First-principles data

We ran LDA on r²SCAN geometries on the embedded four-layer slab with cubic stacking on (0001) in ZnO [P6_3mc] (for the pair of bounding faces) (remark: not checked against measurements) and found that its fault energy per unit area is 103 mJ/m². When the reaction O-H* + WF6 → O-WF5* + HF on non-crystalline Al2O3 with 7.2 surface OH groups per square nanometer (1.11 nm² of surface per supercell) is calculated with HSE06-D3(BJ)//r²SCAN+rVV10 (remark: r2SCAN+rVV10 missed its lab check on barriers; a higher saddle may lie on the way; includes a surface proton's move; one patch of a glass that a learned potential made; other bonds change too; the slab has a lower form), the reaction barrier from the adsorbed state is 1.16 eV. We ran r²SCAN-D4//PBE0-D3(BJ) on the gas-phase reaction NHCHCHNH → NHCHCN + H2 (remark: not checked against measurements) and found that its molar reaction enthalpy at 298 K is 78.8 kJ mol⁻¹. When a free-standing (100) film of 4 cation layers cut from tetragonal (P42/nmc) HfO2 (indexed on a 3.6 × 3.6 × 5.2 Å cell, bare) is calculated with HSE06 on r²SCAN+rVV10 geometries (remark: not checked against measurements; the film left that phase as it relaxed, and what it became depends on the search; the k-mesh can miss a band edge), the two-surface average ionization energy (IE) is 6.77 eV, the electron affinity χ (two-surface average) is 1.47 eV and the calculated band gap (counting any surface states) is 5.3 eV. When an In atom (bonded to 5 O at 2.10 to 2.20 Å) in amorphous In-Zn-O with In:Zn = 1:3 (non-defective cell, melt-quench realization 1) is calculated with HSE06 on r²SCAN geometries (remark: such values missed their lab check, which had only other elements; a learned potential made the glass; the sign means little, as η is near 1), the ¹¹⁵In NMR quadrupolar coupling parameter C_Q is 230 MHz. We ran HSE06 ΔSCF on r²SCAN geometries on a defect pair of a H interstitial and an As atom occupying a N lattice site in wurtzite GaN (charge +1, atom: N with 1 H at 1.03 Å and 3 Ga at 1.97 to 1.98 Å, 1.0 Å from the defect) (remark: such values missed their lab check) and found that its N 1s core-level binding energy shift from the defect-free crystal is 1.13 eV. When Si hopping between interstitial positions in CuAu-I ordered In0.5Ga0.5As [P-4m2] (an ordered alloy, path: the lowest for long-range travel within one plane, charge +2) is calculated with r²SCAN (remark: not checked against measurements), the barrier height for migration is 0.77 eV. We ran r²SCAN ΔSCF on r²SCAN+rVV10 geometries on a Si atom (in C6H16NSi; bonded to 2 H and N, and to O of the surface) of reacted SiH3(NiPr2) (split into C6H16NSi (on O) and H (on Mo)) on half-monolayer (2×1) phase of O in triply coordinated sites on Mo(110) (areal coverage of 0.89 per square nanometer) (remark: not checked against measurements; other products may be lower) and found that its ΔBE(Si 2p3/2) vs. Si bonded to 3 H and N in SiH3(NiPr2)(g) (adsorbate-free surface work function added) is -0.04 eV, its initial-state part of the Si 2p3/2 shift (relative to Si bonded to 3 H and N in gaseous SiH3(NiPr2), after adding the adsorbate-free surface's work function) is 1.75 eV and its final-state (screening) part of the Si 2p3/2 shift (relative to Si bonded to 3 H and N in gaseous SiH3(NiPr2), after adding the adsorbate-free surface's work function) is -1.79 eV. When the reaction CH3N(CH3)CCH* → N(CH3)2* + CHC* on Al/Ni-terminated NiAl(110) is calculated with rev-vdW-DF2 (remark: this method missed its lab check), the forward activation barrier from the adsorbed reactant is 0.75 eV and the transition-state energy referenced to the vapor-phase reactant is -1.69 eV. When InGaZnO4 (amorphous, initially bare) after O → S substitution at 1.7 nm⁻² (periodic surface cell, 1.16 nm² in area) is calculated with r²SCAN+rVV10 (remark: one patch of a glass that a learned potential made), the N_broken (back bonds, per cell) is 0.0. When the reaction SiHCl3(g) → SiHCl2* + Cl* (dissociative adsorption; SiHCl2 goes to the As atom and Cl to the Si atom) at the two atoms of one dimer (bare Si and bare As) on otherwise hydrogen-terminated Si(001) 2x1 surface (slab model with a 2.36 nm² lateral cell) is calculated with HSE06-D3(BJ)//r²SCAN+rVV10 with a ωB97M-V cluster correction (remark: not checked against measurements), the pre-reaction adsorption energy, negative when bound is -0.46 eV. We ran LDA on HfO2 in the polar orthorhombic Pca2_1 structure with La replacing 6.25% and Y replacing 6.25% of the cations, charge-balanced by vacancies on 3.12% of the O sites (zero external stress, single Hf28La2Y2O62 SQS cell, concerted ferroelectric switching by O migration across the cation layers via Pbcm) (remark: not checked against measurements) and found that its barrier height for polarization switching is 163.7 meV per formula unit, its energy of the switched state relative to the initial state, with the dopant sites unchanged is 0.6 meV per formula unit and its switched charge density along c divided by two (Ps) is 71.9 μC/cm². When the isolated neutral Cu–Cs diatomic system (most stable electronic state found) is calculated with scalar-relativistic r²SCAN (remark: the basis may hold a barely bound electron too tightly), the E(HOMO) at a distance of 0.4 Å is -0.79 eV. We ran r²SCAN+rVV10//rev-vdW-DF2 on the reaction SiClN(C(CH3)(NCH3))(CH3)* → SiN(C(CH3)(NCH3))(CH3)* + Cl* on Si-terminated CoSi2(111) (remark: the same calculation in rev-vdW-DF2 missed its lab check) and found that its forward activation barrier from the adsorbed reactant is 1.38 eV. When interstitial Ni in Ni2Si [Pnma] is calculated with RPBE + transition-state theory with r²SCAN vibrations (remark: the same calculation in r2SCAN missed its lab check on diffusion in compounds), the log10 Dd ∥ c (defect diffusivity in cm²/s, T = 300 °C) is -4.4. We ran r²SCAN on r²SCAN+rVV10 geometries on intact adsorbed BF3 on AlN(0001) with its top Al layer fully capped by NH2 and NH3 in a 3:1 ratio (areal coverage of 1.00 per square nanometer) (remark: the slab has an unscreened polarization field) and found that its change in the vacuum energy level from the adsorbate-free to the adsorbate-covered surface is 1.43 eV.